product complex for the gas-phase protonolysis reaction Hf(CH3O)4 + HCOOH → Hf(CH3O)3(HCOO) + CH3OH, singlet by ωB97X-D3(BJ) => H-O distance (bond that the reaction forms) 0.97 Å, H-O Mayer bond order (bond that the reaction forms) 0.91
gas-phase reaction Mo(CO)5 + B(OH)(OSiH3)2 → MoH(OB(OSiH3)2)(CO)5, second reactant: a molecular model of boron's hydroxyl; surface modeled: silica by ωB97X-D3(BJ) (remark: the path may end in a higher isomer of the product) => H-O distance (broken bond, in the product) 3.65 Å, H-O Mayer bond order (broken bond, in the product) 0.00, Mo-H Mayer bond order (new bond in the product) 0.70
entrance-channel complex of the gas-phase Ta(CH3O)3(NH2)2 + NH3 → Ta(CH3O)2(NH2)3 + CH3OH protolysis, singlet by ωB97X-D3(BJ) => H-O distance (bond that the reaction forms) 2.51 Å, H-O Mayer bond order (bond that the reaction forms) 0.00
gas-phase protolysis Sc(acac)3 + CH3OH → Sc(CH3O)(acac)2 + Hacac, Hacac: acetylacetone (enol), acac: acetylacetonate by ωB97X-D3(BJ) => H-O distance (new bond in the second product) 1.01 Å, H-O Mayer bond order (new bond in the second product) 0.86